DFT results

(0001) α-quartz GeO2 surface (P3221), 9.5 Å slab
functional: rigid-ion Morse (force field)
γ_surf: 1.22 J m⁻²

(11-20) NiAl3 surface (R-3m), 8.6 Å slab
functional: GGA-PBE
γ_surf: 1.25 J m⁻²

(11-20) rhombohedral GeTe surface, 8.3 Å slab
functional: GGA-PBE
remark: doubtful: it includes the strain energy of another functional's geometry
γ_surf: 0.17 J m⁻²

(110) CsCl-type RbBr surface, 8.6 Å slab
functional: GGA-PBEsol
γ_surf: 0.17 J m⁻²

(100) Mg2SnSiN4 surface (I-4), 7.1 Å slab
functional: PBE+D3
remark: doubtful: it includes the strain energy of another functional's geometry
γ_surf: 3.13 J m⁻²

Mg2Zn (I4/mmm), (101) surface, 12.4 Å film
functional: PET-OMAD-S (machine-learned potential)
γ_surf: 0.89 J m⁻²

(11-20) InGaSb2 surface (P3m1), 6.7 Å slab
functional: PET-OMat-S (machine-learned potential)
γ_surf: 0.34 J m⁻²

(10-10) W2Ta surface (P-3m1), 7.9 Å slab
functional: r²SCAN
remark: doubtful: it includes the strain energy of another functional's geometry
γ_surf: 3.62 J m⁻²

(11-20) Ni2AuIn2 surface (P3m1), 8.6 Å slab
functional: r²SCAN
remark: doubtful: it includes the strain energy of another functional's geometry
γ_surf: 1.09 J m⁻²

(001) MgTiO3 surface (C2/m), 19.1 Å slab
functional: GGA-PBE
remark: doubtful: it includes the strain energy of another functional's geometry
γ_surf: 0.62 J m⁻²

(10-10) MgGdGa surface (P-62m), 6.3 Å slab
functional: GGA-PBEsol
γ_surf: 1.32 J m⁻²

anatase (TiO2), (110) surface plane, 5.3 Å slab
functional: SevenNet-0 (machine-learned potential)
γ_surf: 0.93 J m⁻²
experimental value: TiO2 (anatase, I41/amd): mean surface energy 0.7 J/m²

(11-20) MoRu surface (P-6m2), 5.5 Å slab
functional: r²SCAN
remark: doubtful: it includes the strain energy of another functional's geometry
γ_surf: 2.77 J m⁻²

(010) NbTiO4 surface (Cmmm), 6.8 Å slab
functional: MACE-MPA-0 (machine-learned potential)
γ_surf: 0.43 J m⁻²

HfTiN2 (Pmmn), (001) surface, 6.2 Å film
functional: r²SCAN+SOC
remark: doubtful: it includes the strain energy of another functional's geometry
γ_surf: 3.02 J m⁻²

(010) AlNbO4 surface (Cmmm), 13.2 Å slab
functional: GGA-PBE
γ_surf: 0.30 J m⁻²